First-principles data

Cd substituting for In complexed with a P-on-In antisite defect in zinc-blende InP (charge -1, C1 symmetry, local vibrational mode: the 7th highest of 10, mostly of atoms other than the defect's P, in a phonon gap) was studied in r2SCAN, where its modal kinetic energy fraction (one P at 2.26 Å from the defect P) equals 0.48, its modal kinetic energy fraction (one P at 2.28 Å from the defect P) equals 0.20, its modal kinetic energy fraction (one P at 2.23 Å from the defect P) equals 0.12 and its fraction of the mode's kinetic energy on a nearby In atom equals 0.07.
Sc substituting for Ga complexed with the N self-interstitial in wurtzite GaN (charge +2, Cs symmetry, local vibrational mode: the highest of 3, mainly a stretch of N-N) was studied in r2SCAN, where its KE(defect N)/KE(mode) equals 0.50, its squared amplitude of the normalized mass-weighted eigenvector on one N atom at a distance of 1.18 Å from the defect N equals 0.50 and its polar angle θ of the displacement relative to c (defect N) equals 90 °.
Within r2SCAN, Hf on Y's site next to Si on Y's site in cubic Y2O3 in Ia-3 (charge -1, C1 symmetry, local vibrational mode: the highest of 2 found about its light atoms, mainly a stretch of O-Si) is found to have a fraction of the mode's kinetic energy on one O atom 1.71 Å from the defect Si atom of 0.63, a KE(defect Si)/KE(mode) of 0.27 and an angle between ⟨100⟩ and the displacement of the defect Si atom of 25 °.
N on S's site next to interstitial H in 2H-WS2 in P63/mmc (2H polytype, at the measured lattice, charge 0, C3v symmetry, local vibrational mode: the highest of 4, mainly a stretch of N-H) was studied in r2SCAN, where its KE(defect H)/KE(mode) equals 0.93, its KE(defect N)/KE(mode) equals 0.07 and its polar angle θ of the displacement relative to c (defect H) equals 0 °.
C on As's site next to Si on Al's site in zinc-blende AlAs in F-43m (charge 0, C3v symmetry, local vibrational mode: the 5th highest of 5 found about its light atoms, in a phonon gap) was studied in r2SCAN (remark: further local modes may be missing), where its KE(defect Si)/KE(mode) equals 0.22, its proportion of the vibrational mode's kinetic energy carried by an Al neighbour 2.09 Å away from the C of the defect (greatest share of 3 such neighbours) equals 0.11, its fraction of the mode's kinetic energy on an Al atom 2.09 Å from the defect's C (2nd largest fraction among 3 such atoms) equals 0.11, its fractional contribution to the mode's kinetic energy from the 3rd largest contributor of 3 aluminum atoms 2.09 Å from the defect's carbon equals 0.10, its KE(defect C)/KE(mode) equals 0.09 and its fractional contribution of a nearby arsenic atom to the kinetic energy of the mode (greater of 2 such contributions) equals 0.06.
Within r2SCAN, B substituting for Ge complexed with Sb substituting for Si in zinc-blende SiGe (an ordered alloy, charge 0, C3v symmetry, local vibrational mode: the 3rd highest of 3, 2-fold degenerate, in a phonon gap) is found to have a fraction of the mode's kinetic energy on a nearby Ge atom (3rd largest contribution among 3 such atoms) of 0.04.
Within r2SCAN, Al on Zn's site next to Na on Zn's site in wurtzite ZnO in P63mc (charge 0, C1 symmetry, local vibrational mode: the 2nd highest of 7, mainly a stretch of O-Al) is found to have a fractional contribution to the mode's kinetic energy from the larger contributor of 2 oxygen atoms 1.79 Å from the defect's aluminum of 0.42, a KE(defect Al)/KE(mode) of 0.38, a proportion of the vibrational mode's kinetic energy carried by an O neighbour 1.79 Å away from the Al of the defect (lesser share of 2 such neighbours) of 0.12 and a polar angle θ of the displacement relative to c (defect Al) of 78 °.
Within r2SCAN, B substituting for Si complexed with P substituting for Si in sinoite (Si₂N₂O) (charge 0, C1 symmetry, local vibrational mode: the highest of 2, mainly a stretch of O-P) (remark: may lie within the host's longitudinal optical band) is found to have a fraction of the mode's kinetic energy on one O atom 1.48 Å from the defect P atom of 0.53 and a KE(defect P)/KE(mode) of 0.34.
Within r2SCAN, Al substituting for Si complexed with interstitial O in 4H-SiC in P6₃mc (4H polytype, charge +1, Cs symmetry, local vibrational mode: the 4th highest of 4, an asymmetric Si-O-Al stretch, in a phonon gap) is found to have a mode KE fraction on one C (1.97 Å from defect Al) of 0.37, a KE(defect O)/KE(mode) of 0.19, a mode KE fraction on one Si (1.73 Å from defect O) of 0.11, a fraction of the mode's kinetic energy on a nearby Si atom of 0.07 and a mode KE fraction on one C (1.33 Å from defect O) of 0.03.
The C self-interstitial complexed with the C self-interstitial in cubic diamond (C) (charge 0, C1 symmetry, local vibrational mode: the 5th highest of 5 found about its light atoms, mostly of atoms other than the defect's C and C) was studied in r2SCAN (remark: the defect has a further local mode, which wasn't calculated), where its modal kinetic energy fraction (one C at 1.37 Å from the defect C) equals 0.22, its modal kinetic energy fraction (one C at 1.34 Å from the defect C) equals 0.21, its mode kinetic energy fraction on the top contributor of 3 nearby C atoms equals 0.14, its modal kinetic energy fraction (one C at 1.28 Å from the defect C) equals 0.13, its mode kinetic energy fraction on the 2nd-largest contributor of 3 nearby C atoms equals 0.08 and its share of the mode's kinetic energy on the defect's C with the shorter distance to its nearest C equals 0.07.
O substituting for Se complexed with a missing W atom in 2H-WSe₂ in P6₃/mmc (2H polytype, at the measured lattice, charge -3, Cs symmetry, local vibrational mode: the highest of 4) was studied in r2SCAN, where its KE(defect O)/KE(mode) equals 0.93, its higher of the kinetic energy distribution (KED) fractions for the 2 tungsten atoms 1.95 Å from the defect's oxygen equals 0.03, its lower of the kinetic energy distribution (KED) fractions for the 2 tungsten atoms 1.95 Å from the defect's oxygen equals 0.03 and its polar angle θ of the displacement relative to c (defect O) equals 37 °.
Al substituting for Sn complexed with N substituting for O in cassiterite (SnO₂) (charge +4, C1 symmetry, local vibrational mode: the 5th highest of 6 found about its light atoms) was studied in r2SCAN (remark: the defect has a further local mode, which wasn't calculated; may lie within the host's longitudinal optical band), where its fractional contribution to the mode's kinetic energy from the larger contributor of 2 oxygen atoms 1.77 Å from the defect's aluminum equals 0.35, its KE(defect Al)/KE(mode) equals 0.25, its proportion of the vibrational mode's kinetic energy carried by an O neighbour 1.77 Å away from the Al of the defect (lesser share of 2 such neighbours) equals 0.21 and its polar angle θ of the displacement relative to c (defect Al) equals 3 °.
B on Be's site next to interstitial H in wurtzite BeO in P63mc (charge -4, C1 symmetry, local vibrational mode: the 2nd highest of 2, a bend or wag of H across its bond to B) was studied in r2SCAN (remark: the structure may be metastable in r2SCAN), where its KE(defect H)/KE(mode) equals 0.85, its KE(defect B)/KE(mode) equals 0.06, its fraction of the mode's kinetic energy on one O atom 1.52 Å from the defect B atom equals 0.06 and its polar angle θ of the displacement relative to c (defect H) equals 70 °.
Within r2SCAN, Si substituting for Hf complexed with the O self-interstitial in ferroelectric orthorhombic HfO₂ (charge -2, at a 3-fold site of O, C1 symmetry, local vibrational mode: the highest of 3 found about its light atoms, mainly a stretch of Si-O) is found to have a KE(defect O)/KE(mode) of 0.53, a KE(defect Si)/KE(mode) of 0.22, a squared amplitude of the normalized mass-weighted eigenvector on one O atom at a distance of 2.44 Å from the defect O of 0.07, a squared amplitude of the normalized mass-weighted eigenvector on one O atom at a distance of 2.46 Å from the defect O of 0.05 and a fraction of the mode's kinetic energy on one O atom 1.68 Å from the defect Si atom of 0.02.
Within r2SCAN, N substituting for S complexed with Se substituting for S in 2H-MoS₂ (2H polytype, at the measured lattice, charge 0, C1 symmetry, local vibrational mode: the 3rd highest of 4) is found to have a KE(defect N)/KE(mode) of 0.93, a mode KE fraction on one Mo (2.00 Å from defect N) of 0.02, a mode KE fraction on one Mo (2.01 Å from defect N) of 0.02 and a polar angle θ of the displacement relative to c (defect N) of 89 °.
Within r2SCAN, Mg on Ga's site next to O on P's site in zinc-blende GaP in F-43m (charge -2, Cs symmetry, local vibrational mode: the highest of 4) is found to have a KE(defect O)/KE(mode) of 0.89, a higher of the kinetic energy distribution (KED) fractions for the 2 gallium atoms 1.91 Å from the defect's oxygen of 0.04, a lower of the kinetic energy distribution (KED) fractions for the 2 gallium atoms 1.91 Å from the defect's oxygen of 0.04 and an angle between ⟨110⟩ and the displacement of the defect O atom of 0 °.
Cl on Te's site next to P on Te's site in zinc-blende CdTe in F-43m (charge 0, Cs symmetry, local vibrational mode: the 3rd highest of 4, mainly a stretch of Cd-P) was studied in r2SCAN, where its KE(defect P)/KE(mode) equals 0.86, its mode KE fraction on one Cd (2.53 Å from defect P) equals 0.10, its mode KE fraction on one Cd (2.47 Å from defect P) equals 0.03 and its angle between ⟨111⟩ and the displacement of the defect P atom equals 15 °.
N substituting for O complexed with a missing O atom in α-SnO (charge +1, C1 symmetry, local vibrational mode: the only one) was studied in r2SCAN, where its KE(defect N)/KE(mode) equals 0.72, its fractional contribution of a nearby oxygen atom to the kinetic energy of the mode (greater of 2 such contributions) equals 0.09, its normalised kinetic energy distribution (KED) weight of the O atom contributing less to the mode out of 2 nearby equals 0.07 and its polar angle θ of the displacement relative to c (defect N) equals 62 °.
Within r2SCAN, Si substituting for Hf complexed with the O self-interstitial in HfZrO₄ in Pc (polar orthorhombic phase, Hf and Zr in alternate (001) planes, charge +2, at a 4-fold site of O, C1 symmetry, local vibrational mode: the 5th highest of 5, mainly a stretch of O-Si) (remark: may lie within the host's longitudinal optical band) is found to have a fraction of the mode's kinetic energy on one O atom 1.65 Å from the defect Si atom of 0.41, a fraction of the mode's kinetic energy on one O atom 1.63 Å from the defect Si atom of 0.27, a KE(defect Si)/KE(mode) of 0.12 and a fraction of the mode's kinetic energy on one O atom 1.64 Å from the defect Si atom of 0.11.
Within r2SCAN, Mg substituting for Ga complexed with S substituting for As in zinc-blende GaAs (charge 0, C3v symmetry, local vibrational mode: the highest of 2, shared by the defect's Mg and S) is found to have a KE(defect Mg)/KE(mode) of 0.56, a KE(defect S)/KE(mode) of 0.35 and an angle between ⟨111⟩ and the displacement of the defect Mg atom of 0 °.
O substituting for F complexed with a missing F atom in fluorite CaF₂ (charge +1, C2v symmetry, local vibrational mode: the only one) was studied in r2SCAN (remark: may lie within the host's longitudinal optical band), where its KE(defect O)/KE(mode) equals 0.53, its higher of the kinetic energy distribution (KED) fractions for the 2 calcium atoms 2.30 Å from the defect's oxygen equals 0.08, its lower of the kinetic energy distribution (KED) fractions for the 2 calcium atoms 2.30 Å from the defect's oxygen equals 0.07 and its angle between ⟨110⟩ and the displacement of the defect O atom equals 0 °.
Within r2SCAN, Cl on O's site next to Si on Zr's site in monoclinic ZrO2 in P21/c (charge -1, at a 3-fold site of O, C1 symmetry, local vibrational mode: the only one, mainly a stretch of O-Si) (remark: may lie within the host's longitudinal optical band) is found to have a fraction of the mode's kinetic energy on one O atom 1.68 Å from the defect Si atom of 0.54, a KE(defect Si)/KE(mode) of 0.20 and a fraction of the mode's kinetic energy on a nearby O atom of 0.08.
Within r2SCAN, a Si-on-Hf antisite defect complexed with a Si-on-Hf antisite defect in zircon-type HfSiO₄ (charge +2, C1 symmetry, local vibrational mode: the 2nd highest of 4 found about its light atoms, in a phonon gap) (remark: further local modes may be missing) is found to have a proportion of the vibrational mode's kinetic energy carried by an O neighbour 1.60 Å away from the Si of the defect (lesser share of 2 such neighbours) of 0.04.
Within r2SCAN, Al substituting for La complexed with N substituting for O in hexagonal La₂O₃ in P3̄m1 (charge +4, at a 4-fold site of O, C1 symmetry, local vibrational mode: the 5th highest of 6) is found to have a fractional contribution to the mode's kinetic energy from the larger contributor of 2 oxygen atoms 1.77 Å from the defect's aluminum of 0.35, a proportion of the vibrational mode's kinetic energy carried by an O neighbour 1.77 Å away from the Al of the defect (lesser share of 2 such neighbours) of 0.31, a fraction of the mode's kinetic energy on one O atom 1.75 Å from the defect Al atom of 0.15, a KE(defect Al)/KE(mode) of 0.13 and a fraction of the mode's kinetic energy on one O atom 1.37 Å from the defect N atom of 0.02.